the (010) double perovskite LiLa2NbO6 surface (5.8 Å thick layer) was studied in r²SCAN, where its VBM depth below vacuum equals 5.40 eV.

the (001) Sr2SiF8 surface in C2/m (13.1 Å thick layer) was studied in HSE, where its VBM depth below vacuum equals 7.74 eV.

Within HISS, the (100) Na4GaI5 surface in C2/m (13.1 Å thick layer) is found to have a VBM depth below vacuum of 5.79 eV.

the (100) Bi2O2S surface in Pnnm (3.8 Å thick layer) was studied in GGA-PBEsol, where its VBM depth below vacuum equals 5.02 eV.